First-principles data

Q: What does RPBE//rev-vdW-DF2 give for the reaction Ru(acac)2(CO)2* → Ru(acac)(CO)2* + acac* on Ru(0001) precovered with 7.5 H per nm² (1.59 nm² cell, acac: acetylacetonate) (remark: the saddle is mainly another motion than the bond's breaking; the clean surface's value is doubtful)?
A: The transition-state destabilization relative to the clean surface, both energies referenced to the gas (positive = less stable) is 0.25 eV.

Task: estimate the r2SCAN+rVV10//rev-vdW-DF2 result for the reaction AlH3(N(CH3)3)* → AlH3* + N(CH3)3* on Ir(111) precovered with 11.6 F per nm² (1.03 nm² surface supercell) (remark: the same calculation in rev-vdW-DF2 missed its lab check on clean surfaces' barriers; only an estimate, as no saddle converged; the clean surface's value is doubtful).
Answer: transition-state destabilization relative to the clean surface, both energies referenced to the gas (positive = less stable) -1.05 eV

Q: What does optB88-vdW//rev-vdW-DF2 give for H abstraction from HCOOH* to give COOH* and H* on Mo(110) bearing 1.7 PhEt per nm² (1.75 nm² cell, PhEt: ethylbenzene) (remark: the same calculation in rev-vdW-DF2 missed its lab check on clean surfaces' barriers; the barrier may be too high, as the path starts above the reactants' lowest state; the search may have missed a lower arrangement of the layer; the clean surface's cell may differ in width)?
A: The transition-state destabilization relative to the clean surface, both energies referenced to the gas (positive = less stable) is 0.00 eV.

Q: What does RPBE//rev-vdW-DF2 give for O–O bond cleavage (O2* → 2 O*) on Rh(111) at a Cp precoverage of 1.9 per nm² (1.57 nm² surface supercell) (remark: the clean surface's value is doubtful; the clean surface's cell may differ in width)?
A: The transition-state destabilization relative to the clean surface, both energies referenced to the gas (positive = less stable) is -0.11 eV.

Task: estimate the r2SCAN+rVV10//rev-vdW-DF2 result for the reaction HI* → H* + I* on Al-terminated θ-CuAl2(001) precovered with 10.9 F per nm² (1.46 nm² surface supercell) (remark: the same calculation in rev-vdW-DF2 missed its lab check on clean surfaces' barriers; the layer has a lower arrangement that the search missed; the surface itself rearranges; counts from the reactant's rearranged layer; the top may be too high, as its layer is in a higher form than the reactant's; the search may have missed a lower arrangement of the layer; may include a further rebuilding of the surface; only an estimate, as no saddle converged; the top lies below the separated reactants or products).
Answer: transition-state destabilization relative to the clean surface, both energies referenced to the gas (positive = less stable) -0.03 eV